First-principles data

Formula  Space group  Case  Functional  Remark  Resonant phonon-scattering frequency [THz]
AlN (aluminum nitride)  -  Ba-for-Al substitution (Ba_Al), q = -1  HSE06 (partly with r²SCAN force constants) + T-matrix  not checked against measurements; the defect's scattering is probably a little low; a weak resonance can come from the cell's size; from a small supercell, whose images affect the defect strongly  2.6
zinc-blende aluminum phosphide  F-43m  Cu-for-Al substitution (Cu_Al), q = -2  r²SCAN + T-matrix  not checked against measurements; the defect's scattering is probably a little low; a weak resonance can come from the cell's size  2.9
zinc-blende silicon carbide  -  Ta-for-C substitution (Ta_C), charge state +1, Ta relaxed off-center  HSE06 (partly with r²SCAN force constants) + T-matrix  not checked against measurements; the defect's scattering is probably a little low; a weak resonance can come from the cell's size; from a small supercell, whose images affect the defect strongly  3.6
β-Si3N4  P63/m  O on N's site, 2c (on the threefold axis) N site, charge -1  r²SCAN + T-matrix  not checked against measurements; the defect's scattering is probably a little low; a weak resonance can come from the cell's size; this method makes the pure crystal's conductivity far too high  5.5
C  Fd-3m  interstitial Mn, charge +1  PBEsol (partly with r²SCAN force constants) + T-matrix  not checked against measurements; from a small supercell, whose images affect the defect strongly; rough, as a distortion around the defect is nearly unstable  4.9
Si (silicon)  -  Y at a substitutional site (Y_Si), charge state -1, Y relaxed off-center  PBEsol (partly with r²SCAN force constants) + T-matrix  not checked against measurements; from a small supercell, whose images affect the defect strongly; rough, as it relaxed to another structure than r2SCAN's; that move may be an artifact of one k-point; rough, as its distortion may be an artifact of one k-point  1.5
Ge (germanium)  -  C at a substitutional site (C_Ge), neutral charge state  HSE06 (partly with r²SCAN force constants) + T-matrix  not checked against measurements  3.9
zinc-blende Ge₀.₅Si₀.₅  F-43m  B-for-Si substitution (B_Si), ordered cell, defect charge -1  HSE06 (partly with r²SCAN force constants) + T-matrix  not checked against measurements; the real, disordered material conducts heat much less well  4.8
α-Al2O3  R-3c  Ag on Al's site, charge -2, Ag relaxed off the site  HSE06 (partly with r²SCAN force constants) + T-matrix  not checked against measurements; the defect's scattering is probably a little low; a weak resonance can come from the cell's size  2.6
zinc-blende InP  F-43m  Al on In's site, neutral  r²SCAN + T-matrix  not checked against measurements  3.1
GaAs (gallium arsenide)  -  Cl-for-As substitution (Cl_As), q = +2  r²SCAN + T-matrix  not checked against measurements; the defect's scattering is probably a little low; a weak resonance can come from the cell's size; rough, as a distortion around the defect is nearly unstable  1.6
MgO (magnesium oxide)  -  Sr-for-Mg substitution (Sr_Mg), neutral charge state  r²SCAN + T-matrix  not checked against measurements  4.9
wurtzite GaN  P63mc  F on N's site, charge +2  PBEsol (partly with r²SCAN force constants) + T-matrix  not checked against measurements; the defect's scattering is probably a little low; a weak resonance can come from the cell's size  3.1
cubic boron nitride  -  Si-for-N substitution (Si_N), charge state +2, 3 unpaired electrons  HSE06 (partly with r²SCAN force constants) + T-matrix  not checked against measurements; the defect's scattering is probably a little low; a weak resonance can come from the cell's size; leaves out scattering by the defect's spin or reorientation; from a small supercell, whose images affect the defect strongly  9.6
GaSb (gallium antimonide)  -  B-for-Sb substitution (B_Sb), q = -2  PBEsol (partly with r²SCAN force constants) + T-matrix  not checked against measurements; the defect's scattering is probably a little low; a weak resonance can come from the cell's size; the host's gap nearly or wholly closes in this functional  2.6
cubic boron phosphide  -  Ta-for-B substitution (Ta_B), uncharged, 2 unpaired e⁻  HSE06 (partly with r²SCAN force constants) + T-matrix  not checked against measurements; leaves out scattering by the defect's spin or reorientation; from a small supercell, whose images affect the defect strongly  2.4